Calculated properties

crystal; symmetry; system; method; remark; result; experiment
Zr2CN(11-20) surface; R-3m; d_slab = 8.2 Å; PBEsol; -; DOS within ~0.2 eV of EF 0.323 states/eV per atom; -
HfO2; P42/nmc; neutral Hf interstitial, 24-atom cell; HSE06@PBE; -; "theoretical width of the largest electronic gap close to EF 3.310 eV; theoretical ε(lowest unoccupied) − ε(highest occupied) 1.542 eV"; undoped HfO2 (phase not stated): band gap = 5.8 eV
SnCuO2; P4mm; atomically thin sheet, 4 monolayers; PBE+D3(BJ); doubtful; cleavage energy Ecl 0.39 J m⁻²; -
PbCdSeTe(11-20) surface; P3m1; d_slab = 11.6 Å; PBEsol; -; ionization energy 4.84 eV; -
RuFe2Ni; P4/mmm; (110) surface, 4.2 Å film; PBE; -; "DOS within ~0.2 eV of EF 1.436 states/eV per atom; spin polarization near the Fermi level 5.59 %; largest local magnetic moment (spin contribution) 2.971 Bohr magnetons"; -
WSi3C4; P-43m; -; PBEsol; -; atomic volume 11.2 Å^3/atom; -
alpha-SnS(010) surface; -; d_slab = 8.0 Å; r2SCAN; -; conduction band minimum below the vacuum level 3.99 eV; SnS (Pnma): electron affinity = 3.65 eV (single crystal, 300 K, XPS and IPES)
In3Ag2; -; thin (0001)-oriented layer, thickness: approx. 12 Å; LDA; -; workfunction 4.33 eV; -
ordered In0.5Ga0.5Se; P-6m2; -; r2SCAN+D3(BJ); -; "a-axis length 3.881 angstrom; lattice parameter c 16.56 angstrom"; -
hexagonal-diamond Ge; P63/mmc; (11-20) surface, 6.1 Å film, hydrogen-capped; r2SCAN; -; E_surf with the bulk solid and H2 molecules as reference states 0.360 J m⁻²; -
CrMnGe2; Fm-3m; -; LDA; -; magnetization M 0.62 μB per atom; -
Si4Ge3C; P-43m; substitutional aluminum on the silicon site (Al_Si), sublattice concentration 1/16; PBE; -; "a-axis length 5.308 angstrom; d_avg (doped site to nearest atom) 2.083 angstrom; relative change in volume per atom 0.513 %"; -
rutile TiO2(110) surface; P42/mnm; d_slab = 9.7 Å; PET-OMat-S (machine-learned potential); -; E_surf 0.71 J m⁻²; TiO2 (rutile, P42/mnm): mean surface energy = 2.2 J/m² (calorimetry)
SnAl7Se6S2; Cm; dopants on mutually distant sites; r2SCAN+D3(BJ); -; shortest Sn–Sn distance 4.152 angstrom; -
InSb3Te6; Cm; atomically thin sheet, 2 monolayers; PBE+D3(BJ); doubtful; conduction band minimum below the vacuum level 4.74 eV; -
WVSi4(110) surface; C2/m; d_slab = 5.9 Å; PBEsol; -; E_surf 2.53 J m⁻²; -
pyrite-type PdSb2(001) surface; -; d_slab = 6.6 Å; PBE; -; E_surf 0.55 J m⁻²; -
2H-SnS2; P-3m1; atomically thin sheet, 1-layer slab; B3LYP; -; conduction band minimum below the vacuum level 4.74 eV; SnS2 (P-3m1): electron affinity = 4.16 eV (single crystal, 300 K, slight surface contamination, possible band bending, XPS and IPES)
HfSiO4(010) surface; Cmmm; d_slab = 9.8 Å; PBEsol; -; theoretical minimum direct band gap 1.079 eV; -
Sn2AuCoHf2; R3m; -; PBEsol; -; theoretical Eg 0.78 eV; -
MgSn3O4; Amm2; sheet, 1 layer; PBE+D3(BJ); -; formation energy from the elements -1.46 eV atom⁻¹; -
Zr; -; thin (111)-oriented layer, ~10 Å thick, outermost Zr replaced by Ta; PBEsol; -; "mean nearest-neighbor separation 2.920 angstrom; distance between the outermost atomic planes 7.208 angstrom; distance from a substituted site to the nearest host atom in the film 2.920 angstrom"; -
Pt2SnS6; P-31m; atomically thin sheet, 2 monolayers; PBEsol; -; theoretical Eg 1.57 eV; -
WTiAsP(010) surface; Imm2; d_slab = 5.0 Å; PBEsol; -; E_surf 2.44 J m⁻²; -
Pd2PtCo3O6; -; (100) film, about 13 Å thick (on the ordered crystal's own axes), with Se for the outermost O; PBE; -; workfunction 4.87 eV; -
ordered YBiSe1.5Te1.5; Cm; atomically thin sheet, 2 monolayers; PBE0@PBE; -; theoretical Eg 1.23 eV; -
FeCo(010) surface; Cmmm; d_slab = 6.0 Å; LDA; -; workfunction 4.73 eV; -
ordered In0.25Ga0.75P0.75As0.25; P3m1; neutral antisite arsenic on the gallium sublattice (As_Ga) (next to 3 As and 1 P), 32-atom supercell; PBEsol; -; "average displacement of first-nearest-neighbor atoms away from the defect site 0.096 angstrom; largest host-atom relaxation distance 0.142 angstrom"; -
ordered ScGa0.5Al0.5O3; R3; neutral antisite scandium on the gallium sublattice (Sc_Ga), 40-atom supercell; HSE06; -; "theoretical width of the largest electronic gap close to EF 6.223 eV; theoretical ε(lowest unoccupied) − ε(highest occupied) 6.223 eV"; -
PtSnS2Se2; P2/m; atomically thin sheet, 1-layer slab; LDA; doubtful: it includes the strain energy of another functional's geometry; formation energy from the elements -0.42 eV atom⁻¹; -
SnCdSb2; I-42d; substitutional gold on the cadmium site (Au_Cd), doped at 1 in 8, biaxially strained by +0.75% in the (001) plane; PET-MAD-S 1.6+D3(BJ) (machine-learned potential); -; substitution energy 0.62 eV; -
willemite-II Si3N4; I-43d; substitutional germanium on the nitrogen site (Ge_N), sublattice concentration 1/16; PBEsol; -; substitution energy 6.91 eV; -